Computed values

PBEsol ΔSCF on r2SCAN+rVV10 geometries run on clean TiN(100) slab, C atom (in C4F6; bonded to 2 F and 2 C; one of 2 alike) of reacted octafluorocyclobutane (split into C4F6 (on Ti) and 2 × F (on Ti)), coverage 0.86 per nm² (remark: not checked against measurements; other products may be lower) finished: core-level C 1s binding-energy shift (relative to C bonded to 2 F and 2 C in gaseous C4F8, after adding the adsorbate-free surface's work function) = -3.21 eV
rev-vdW-DF2 run on CCHCHCCCH₂CH₂CO* → CH₂CH₂CCCHCHC* + CO* on Ir(211) finished: C–C distance at the transition state (breaking bond) = 1.89 Å, magnitude of the TS imaginary frequency with the slab atoms held fixed = 342 cm⁻¹, q_ads(TS), net Bader charge = -0.64 e, ΔE_ZPE‡ for the forward reaction = -0.06 eV
rev-vdW-DF2 run on the reaction Si(CH3)(OC(CH3)(CHC(CH3)(O)))* → acac* + SiCH3* on Ru(0001), acac: acetylacetonate finished: Si-O separation at the saddle point for the dissociating bond = 2.51 Å, magnitude of the TS imaginary frequency with the slab atoms held fixed = 114 cm⁻¹, q_ads(TS), net Bader charge = -0.16 e, ΔE_ZPE‡ for the forward reaction = -0.05 eV
HSE06 on r2SCAN geometries run on amorphous In-Ga oxide (In:Ga = 2:1), O atom (bonded to 3 In and 1 Ga; 3.93 Å from the defect) at an O vacancy holding one H (charge +1; as H on metal; the missing O was bonded to 2 In and 1 Ga; nearest metals Ga at 1.9 Å, In at 2.0 Å, In at 2.1 Å, Ga at 3.4 Å and In at 3.6 Å) (remark: such values missed their lab check; a learned potential made the glass) finished: ¹⁷O quadrupole coupling constant (C_Q) = 3.10 MHz
r2SCAN + T-matrix and Boltzmann transport run on ZnInGaO₄ (R3m), substitutional vanadium on the gallium site, ordered model, charge +2, no free-carrier scattering, 1e20 defects/cm³, averaged over directions (remark: this method missed its lab check on dopants that give free carriers; the defect's scattering is probably a little low; the real, disordered material conducts heat much less well) finished: lattice thermal conductivity κL at room temperature including only the force-constant perturbation of the defect = 22.5 W/m·K
LAK on r2SCAN geometries run on non-crystalline Ga-Zn oxide of metal composition Ga:Zn = 1:1, O atom (bonded to 1 Ga and 3 Zn; 3.01 Å from the defect) at an O vacancy holding one H (charge +1; as H on metal; the missing O was bonded to 1 Ga and 3 Zn; nearest metals Zn at 1.7 Å, Zn at 1.8 Å, Zn at 2.6 Å, Ga at 3.2 Å and Ga at 3.2 Å) (remark: such values missed their lab check; a learned potential made the glass; includes a lasting rearrangement of the glass) finished: ¹⁷O quadrupole coupling constant (C_Q) = -2.06 MHz
B2GP-PLYP-D3(BJ)//ωB97X-D3(BJ) run on gas-phase dissociative electron attachment e⁻ + InEtCl2 → InEtCl⁻ + Cl (remark: not checked against measurements) finished: thermochemical threshold at 0 K = 1.81 eV
HSE06 run on hexagonal La₂O₃ (P3̄m1), substitutional carbon on the oxygen site, on the 1a site with 6 La + 6 O neighbours at a mean 2.94 Å (remark: r2SCAN misplaces the host's 4f levels; a charge may not be stable; the host's gap may be too narrow) finished: double donor level (2+/+) above Ev = 2.98 eV, double donor level (2+/+) below Ec = 2.29 eV, donor level (+/0) above Ev = 3.00 eV, donor level (+/0) below Ec = 2.28 eV, acceptor level (0/-) above Ev = 3.01 eV, acceptor level (0/-) below Ec = 2.26 eV
r2SCAN+rVV10 run on GeH₄ on the Si(100)-(2×1):F surface, one F on every dimer atom, coverage 0.85 per nm², intact finished: shortest nonbonded distance from Ge of the adsorbed species to F of the substrate surface = 3.11 Å, largest Ge-H bond length change upon adsorption = 0.018 Å
transition-state theory with Eckart tunneling on r2SCAN-D4//ωB97X-D3(BJ) run on gas-phase reaction WF6 + cyclo[NHSiH2NHSiH2] → W(NHSiH2NHSiH2F)F5, second reactant: a molecular model of a silazane ring of two Si; surface modeled: silicon nitride (remark: not checked against measurements; a structure keeps a stray imaginary mode; overstated, as the saddle lies below the reactants) finished: common logarithm of the high-pressure limiting rate coefficient in cm³ molecule⁻¹ s⁻¹ at 100 °C = -15.5, common logarithm of the high-pressure limiting rate coefficient in cm³ molecule⁻¹ s⁻¹ at 200 °C = -15.4, common logarithm of the high-pressure limiting rate coefficient in cm³ molecule⁻¹ s⁻¹ at 300 °C = -15.4, common logarithm of the high-pressure limiting rate coefficient in cm³ molecule⁻¹ s⁻¹ at 400 °C = -15.4
transition-state theory on r2SCAN+rVV10 run on a-HfO₂ slab with 6.7 surface OH per nm², reaction O-[C3H9Si]* + HfCp(NMe2)3 → O-Hf(C5H5)(NMe2)2* + [C3H9Si]NMe2 (HfCp(NMe2)3 = (cyclopentadienyl)tris(dimethylamido)hafnium) at a full inhibitor layer of (dimethylamino)trimethylsilane (bound by SiMe3(NMe2) + H* → SiC3H9* + C2H7N; 2.5 per nm²), 1.19 nm² cell, gas at 10 Pa (remark: not checked against measurements; a higher saddle may lie on the way; from a constrained structure, not a true saddle; one patch of a glass that a learned potential made; the true top may be higher; with estimated vibrations) finished: log10(ν / s⁻¹) of the reaction out of the adsorbed state at 250 °C = 8.1, decadic logarithm of the rate coefficient in s⁻¹ for reaction out of the adsorbed state at 250 °C = -16.5
HSE06 on r2SCAN+rVV10 geometries run on rock salt ZnO with Li on 4.17% of the cation sites and In on 4.17% of the cation sites, stress-free, one quasi-random Zn44Li2In2O48 cell (remark: not checked against measurements) finished: valence band top measured from that of the wurtzite phase, using anion alignment = -0.04 eV, ΔCBM vs. wurtzite, anion alignment = 0.30 eV
PBEsol ΔSCF on r2SCAN geometries run on monoclinic Ga₂O₃, pair made of a missing oxygen atom and substitutional carbon on the oxygen site, charge -2, on the O site with 3 Ga at 1.84 to 1.94 Å and the O site with 4 Ga at 1.87 to 2.07 Å, atom: O with 4 Ga at 1.82 to 2.27 Å, 2.8 Å from the defect (remark: such values missed their lab check) finished: O 1s binding energy shift with respect to the corresponding site in the pristine bulk = -1.31 eV, O 1s core-level binding energy shift relative to the average over O sites in the perfect crystal = -1.20 eV
ωB97M-V/SMD//B3LYP-D4 with 12 explicit outer waters run on electrode reaction [Sn(OH)₃(H₂O)₃]⁺ + 2 e⁻ = [Sn(OH)₃]⁻ + 3 H₂O in water (remark: the method's mean absolute error on like measurements is 0.19 V; a structure keeps a stray imaginary mode) finished: E° vs SHE = -0.28 V
HSE06 on r2SCAN geometries run on amorphous oxide with a metal composition of In:Ga:Zn = 1:1:2, In atom (neighbours O at 2.05, 2.09, 2.11, 2.14 and 2.18 Å; nearest metal Zn at 3.03 Å; 4.65 Å from the defect) at an O vacancy (charge +1; the missing O was bonded to 1 In and 2 Ga; nearest metals Ga at 1.8 Å, Ga at 1.8 Å, In at 2.3 Å, Zn at 3.1 Å and Ga at 3.4 Å) (remark: not checked against measurements; a learned potential made the glass; this method's Ga and In couplings were 30 to 70% too small in two measured radicals; the isotropic part lacks core polarization; this form is never the stable one in HSE06) finished: Fermi contact term for ¹¹⁵In = 68.9 MHz, principal hyperfine parameter Aii of ¹¹⁵In (smallest in magnitude) = 64.6 MHz, principal value of A(¹¹⁵In) with the second-largest magnitude = 65.5 MHz, strongest principal hyperfine coupling to the indium-115 nucleus = 76.7 MHz
ωB97M-V//ωB97X-D3(BJ) run on gaseous AsF, name: arsenic monofluoride finished: As 4p character of the excess-electron orbital in the relaxed anion = 93 %, F 2p character of the excess-electron orbital in the relaxed anion = 5 %, rms radius of the anion orbital holding the extra electron after geometry relaxation = 1.8 Å
r2SCAN run on layered hexagonal phase of GaN with an erbium cation fraction of 25%, constrained to stay flat, stress-free, one quasi-random Ga36Er12N48 cell (remark: not checked against measurements) finished: energy above the wurtzite phase = 317.0 meV per formula unit
harmonic transition-state theory on rev-vdW-DF2 run on fragmentation Ta(HF)(NH)(a) → Ta(NH)(a) + HF(a) on (101̄1)-oriented ε-TaN with nitrogen termination (remark: this method missed its lab check on barriers; the barrier may be far too high, as the path may not begin at the reactant's lowest pose; only an estimate, as no saddle converged; a reactant or product has no intact minimum; further bonds break past the saddle) finished: log10 of the rate constant of the forward reaction in s⁻¹ at 200 °C = 7.6, log10 of the rate constant of the forward reaction in s⁻¹ at 300 °C = 8.7, log10 of the rate constant of the forward reaction in s⁻¹ at 400 °C = 9.4
ωB97M-V//ωB97X-D3(BJ) run on unimolecular decomposition of the free IrHCl₃ cation to Cl + IrHCl₂⁺ (remark: not checked against measurements) finished: dissociation energy at 0 K = 2.82 eV
B2GP-PLYP-D3(BJ)//ωB97X-D3(BJ) run on dissociative ionization of gaseous AlCl(NH₂) to AlCl⁺ + NH₂ + 2e⁻ by electron impact (remark: not checked against measurements) finished: thermochemical threshold at 0 K = 11.63 eV
r2SCAN+rVV10//rev-vdW-DF2 run on formation of 2 O* from surface-bound O₂ on the (111) facet of Rh with 1.9 Cp rings per nm² already adsorbed, 1.57 nm² cell (remark: the same calculation in rev-vdW-DF2 missed its lab check on clean surfaces' barriers; any barrier to entering the layer is left out; the slab's lower magnetic state isn't used) finished: transition-state energy referenced to the vapor-phase reactant = -1.81 eV
scalar-relativistic r2SCAN run on Ti + Os system (two neutral atoms in free space), lowest electronic state found, classical scattering by the repulsive part of the potential, Os striking Ti at rest, by laboratory energy (remark: not checked against measurements) finished: stopping cross section due to elastic nuclear collisions at 497 eV = 620 eV Å², stopping cross section due to elastic nuclear collisions at 1492 eV = 1240 eV Å², stopping cross section due to elastic nuclear collisions at 4974 eV = 2410 eV Å², stopping cross section due to elastic nuclear collisions at 14922 eV = 3910 eV Å²
scalar-relativistic CCSD(T) run on an isolated pair of neutral Xe and Pb atoms, lowest electronic state found, head-on collision, by centre-of-mass energy (remark: not checked against measurements; lacks spin-orbit coupling, which matters here) finished: internuclear separation at closest approach for E = 1 eV = 2.632 Å, internuclear separation at closest approach for E = 3 eV = 2.355 Å, internuclear separation at closest approach for E = 10 eV = 2.013 Å, internuclear separation at closest approach for E = 30 eV = 1.687 Å, internuclear separation at closest approach for E = 100 eV = 1.342 Å
optB88-vdW//r2SCAN+rVV10 run on clean W(110) surface, reaction [S]* + HfCpCl3 → Cl* + [S]Hf(C5H5)Cl2* (HfCpCl3 = trichloro(cyclopentadienyl)hafnium) at a full inhibitor layer of butanethiol (bound by BuSH → C4H9* + S* + ½ H2; 2.7 per nm²), 1.48 nm² cell (remark: not checked against measurements; an unconfirmed saddle; the top may be a constrained point on the way into the layer) finished: transition-state energy relative to the separated reactants = -0.30 eV, ΔE‡ (from the adsorbed state) = 0.60 eV